Simulation summary

compound	symmetry	system	theory	remark	result	experiment
RbLaO2	R-3m	-	derived from G0W0 from r²SCAN	-	computed G₀W₀ quasiparticle band gap 5.44 eV	-
CaY2Te3 (calcium yttrium telluride)	P-3m1, #164	-	r²SCAN+rVV10, for the best-conducting or the mean polarisation	-	lowest plasmon energy (best-conducting or mean polarization) 1.89 eV	-
NiPo2	P-3m1	-	DFT (r2SCAN)	-	mean atomic volume 25.9 Å^3/atom	-
YZrSi (yttrium zirconium silicide)	P4/nmm, #129	-	DFT (r2SCAN)	-	E_f -0.72 eV/atom	-
Zr2TiSnO8	P2	-	a calculation of effective masses (r²SCAN on HSE06's structure, without spin-orbit coupling)	-	hole effective mass in the lightest direction 2.48 m_e; largest principal effective mass of holes 4.65 m_e; energy separation to the next band at the valence band maximum 0.17 eV; smallest vertical gap to the next band up among states near the conduction band edge 0.46 eV; smallest separation ΔE_min to the next band for near-edge hole states 0.09 eV	-
BaAg2S2 (barium silver sulfide)	R-3m, #166	-	r²SCAN+rVV10	-	E_f -0.94 eV/atom	-
K3GeO3(NH2)	P-1, #2	-	DFT (r2SCAN)	-	E_f -1.36 eV/atom	-
PbAl2I2Br6	C2/m, #12	-	DFT (r2SCAN)	-	principal EFG component V_zz at I 52.50 10²¹ V/m²; EFG asymmetry parameter η at I 0.07; highest ¹²⁷I nuclear quadrupole resonance (NQR) frequency 261.8 MHz	-
KInF4 (potassium tetrafluoroindate)	Cmc21, #36	-	r²SCAN, of the electrons alone, at long wavelengths	-	optical refractive index 1.420; linear birefringence 0.011	-
NbGeAs	P4/nmm, #129	-	DFT (r2SCAN)	-	E_f -0.51 eV/atom	-
10H-ZnS	P63mc	-	DFT (r2SCAN)	-	isotropic average of the lattice thermal conductivity tensor at 300 K without isotopic disorder (phonon Boltzmann equation, r2SCAN meta-GGA) 29.73 W/(m·K); four-phonon (4ph) share of scattering among the phonons responsible for heat transport at 300 K from the Peierls–Boltzmann equation in r2SCAN 16 %	-
WB2Se3S	P3m1, #156	-	a thermal average over PBEsol's bands (fitted to HSE06's)	-	HSE06 hole conductivity mass m*_cond 0.670 m_e	-
ThCr2Si2-type PrNi2As2	-	-	DFT (r2SCAN)	4f moments left out	total magnetic moment per atom 0.00 μB per atom	-
Ge2SiO6	P312, #149	-	the Wannier-Mott model (on r²SCAN's masses and permittivity)	-	exciton binding energy E_b (Wannier–Mott model) 0.202 eV; exciton radius in the hydrogenic Wannier-Mott model 9.2 angstrom	-
BaCaPb intermetallic	P63/mmc, #194	-	DFT (PBE)	-	mean atomic volume 38.8 Å^3/atom	-
SrCuN (strontium copper nitride)	P42/mmc, #131	-	r²SCAN+rVV10	-	calculated density 5.34 g/cm^3; decomposition energy (negative if stable) 25 meV/atom; cohesive energy E_c 4.18 eV/atom; N(E_F) 0.02 per eV per atom	-
MgPt intermetallic	P4/mmm, #123	-	DFT (r2SCAN)	-	intrinsic resistivity at 300 K 2.5 micro-ohm cm	-
CdAsP	I212121	-	r²SCAN+rVV10	-	mean atomic volume 23.4 Å^3/atom	-
Tc5ZnGa3Si6 (technetium zinc gallium silicide)	Cm, #8	-	DFT (r2SCAN)	-	total magnetic moment per atom 0.00 μB per atom	-
TlBa2PaO6 (thallium barium protactinium oxide)	C2/m, #12	-	DFT (r2SCAN)	-	calculated density 8.04 g/cm^3; cohesive energy E_c 5.83 eV/atom	-
AuGa4 intermetallic	Im-3m, #229	-	r²SCAN, from the optical spectrum	-	free-carrier plasma frequency ω_p 8.47 eV	-
Pt2Si (diplatinum silicide)	I4/mmm, #139	-	isotropic Eliashberg theory in r²SCAN	-	r2SCAN superconducting transition temperature from isotropic Eliashberg theory 0.0 K	-
CaNiO2 (calcium nickel oxide)	R-3m, #166	-	r²SCAN+U	-	mean atomic volume 11.1 Å^3/atom	-
Zr3GeO8	I-42m	-	DFT (PBEsol)	-	total magnetic moment per atom 0.00 μB per atom	-
CaTaN2	P63/mmc	-	DFT (PBEsol)	-	mean atomic volume 11.8 Å^3/atom	-
TlGaSn2Se6 (thallium gallium tin selenide)	P1, #1	-	an optimally tuned hybrid with spin-orbit coupling	-	computed band gap 2.76 eV	TlGaSn2Se6 (trigonal, R3): band gap 1.86 eV
Li2Zn2In3P5 (lithium zinc indium phosphide)	I-4m2, #119	-	r²SCAN+rVV10	-	mean atomic volume 20.4 Å^3/atom	-
Zr2BCl	P63/mmc, #194	-	DFT (PBEsol)	-	computed band gap 0.00 eV	-
CsSbI4	Cmcm, #63	-	DFT (r2SCAN)	-	E_f -0.85 eV/atom	-
β-lead(II) oxide	Pbcm, #57	gap: HSE06, wavelength: 589, thickness: 500	r²SCAN+rVV10 with independent particles and HSE06's gap, at 589 nm	-	refractive index n at 589 nm (below the direct band gap) 2.62; birefringence at 589 nm (if below the direct band gap) 0.123	-
ScTaS4 (scandium tantalum sulfide)	P2/m, #10	-	DFT (r2SCAN)	-	mean atomic volume 22.3 Å^3/atom	-
Ba2SnCl6	P-62m	-	r²SCAN+rVV10	-	E_f -2.41 eV/atom	-